Computed values

Ag2CdSiSeTe3 (010) (Cm), 13.1 Å film by HISS+SOC (remark: doubtful: it includes the strain energy of another functional's geometry) -> surface energy per unit area 0.37 J/m2
ScSb (P63/mmc), neutral Sb interstitial, 32-atom cell by vdW-DF -> DOS within ~0.4 eV of EF 0.318 states/eV per atom
LaPdAuGe2 (P4/nmm) by N12 -> DOS within ~0.2 eV of EF 0.434 states/eV per atom
V8Au (110) (I4/mmm), 6.3 Å film by rev-vdW-DF2 -> DOS within ~0.2 eV of EF 1.722 states/eV per atom
Sc5CNCl7 (P1), close pair by HSE06 (remark: doubtful: it includes the strain energy of another functional's geometry) -> pair interaction energy E_int (negative values indicate attraction) 0.042 eV
epsilon-Ti2N (P42/mnm), (001) surface, 6.0 Å film by BLYP (remark: doubtful: it includes the strain energy of another functional's geometry) -> surface energy per unit area 2.34 J/m2
Ti2PdSi2 (P4/mbm) by r2SCAN -> E_form -0.82 eV/atom
Ir3InAl2 (110) (P4/mmm), 8.4 Å film by PBEsol -> WF 4.99 eV
Ni7Si3 (100) (C2/m), 17.9 Å film by BEEF-vdW (remark: doubtful: it includes the strain energy of another functional's geometry) -> surface energy per unit area 1.93 J/m2
Ir3RhIn4 (I4/mmm), (100) surface, 6.9 Å film by PBEsol -> surface energy per unit area 1.29 J/m2
Y2CS (P63/mmc) by SevenNet-0 (machine-learned potential) -> lowest optical-branch frequency at the BZ center (negative for an imaginary mode) 67.67 cm^-1
Pd3Ni4Ge4 (Imm2), substitutional Sb impurity at the Ge site (9-fold site), 1 in 12 by PBEsol -> substitutional energy 0.73 eV
Bi2In2Sb2Te9, substitutional Cd impurity at the Bi site in a sheet, 1 in 4 by HSE06 (remark: doubtful: it includes the strain energy of another functional's geometry) -> substitutional energy 0.27 eV
Mg3Y3RhPd2 (10-10) (P-62m), 12.6 Å film by optPBE-vdW -> WF 3.27 eV
Al2V2O7 (001) (C2/c), 4.8 Å film by MGGAC -> E_vac − E_VBM 5.71 eV
Pt5Cu2Ga (Pbam), (100) surface, 8.1 Å film by HSE06 -> DOS within ~0.2 eV of EF 0.537 states/eV per atom
CuC4N2H4Cl2 (C2/m), sheet, 3 layers by BEEF-vdW (remark: doubtful: the run may have ended in a false, metastable or unconverged electronic or spin state) -> electron affinity 5.40 eV
SrHN (Cmcm), (110) surface, 12.0 Å film by TM -> electron affinity 1.79 eV
LaBiO3 (P21/c) by r2SCAN -> lowest optical-branch frequency at the BZ center (negative for an imaginary mode) 47.98 cm^-1
melilite-type Sr2CdGe2OS6 by HSE06 -> calculated bandgap 3.59 eV; vs expt.: band gap 3.62 eV (tetragonal)
Co4NiCu (11-20) (P3m1), 4.9 Å film by SOGGA -> DOS within ~0.2 eV of EF 1.247 states/eV per atom, spin polarisation in the vicinity of the Fermi level -72.58 %, largest local magnetic moment (spin contribution) 1.875 μB
Zr4N (Pm-3m), substitutional O impurity at the N site, 1 in 8 by LDA -> DOS within ~0.4 eV of EF 0.874 states/eV per atom
Ca3PbGe2O8 (C2) by r2SCAN (remark: doubtful: the cell and its end members may not have kept one structure) -> Ca2GeO4–Pb2GeO4 mixing energy (Fddd endmembers as reference) 8.687 meV/atom
Sc3AgIn2 (10-10) (P-3m1), 12.8 Å film by LDA -> DOS within ~0.2 eV of EF 1.025 states/eV per atom
LaFe2PN (Cmcm) by r2SCAN -> DOS within ~0.4 eV of EF 0.762 states/eV per atom, G_VRH 95.12 GPa, modulus of elasticity (Hill average) 242.9 GPa, isotropic Poisson ratio (VRH) 0.277, longitudinal sound velocity vl (polycrystalline) 6.485 km/s, speed of sound (shear waves, polycrystal) 3.602 km/s
Cs4HgP2 (R-3m), neutral P-on-Hg antisite, 28-atom cell, from the pure elements by r2SCAN -> E_form 0.25 eV
Ag3Al5 (P1), neutral Al vacancy (site 3 of 5), 32-atom cell, Ag-rich by LDA (remark: doubtful: it includes the strain energy of another functional's geometry) -> E_form 0.96 eV
ZrWCoSi2 (I-4m2) by PBEsol -> magnetization M 0.24 μB/atom
LaFeCN (100) (P4/nmm), 7.2 Å film by MS1 -> WF 2.67 eV
Sc8P2As2Bi3Sb (C2/m) by PET-OMat-S (machine-learned potential) -> E_form -1.02 eV/atom
MgSiPAs (010) (Cc), 8.3 Å film by r2SCAN -> electron affinity 4.26 eV
MoPt4 (I4/m) by PBEsol -> DOS within ~0.2 eV of EF 0.903 states/eV per atom, G_VRH 127.4 GPa, modulus of elasticity (Hill average) 334.7 GPa, C11 447.4 GPa, C12 210.6 GPa, C13 234.1 GPa